Q: What does DFT-PBEsol give for Ga3P2As [P3m1]?
A: The formation energy is -0.4 eV/atom.

Task: estimate the DFT-PBEsol result for a neutral Lu interstitial in LuSc2F9 [Cmmm] (24-atom cell, from the pure elements) (remark: doubtful).
Answer: formation energy 2.2 eV

Task: estimate the revPBE result for a (100)-oriented surface of CuCoO4 [Cmmm] (6.0-Å-thick slab) (remark: doubtful).
Answer: work function 7.2 eV

Q: What does DFT-PBE give for Na2LiRh3O6 [C2/m]?
A: The lattice constant a is 5.433 Å, the lattice constant b is 9.403 Å and the lattice constant c is 5.355 Å.